DFT results

## ordered MoSSe0.5Te0.5, 2D sheet, in-plane strain: +1.6%, biaxial
MGGAC results
fraction of incident light absorbed by the unsupported film at 589 nm: 6.657 %
fraction of incident light absorbed by the unsupported film at 193 nm: 13.67 %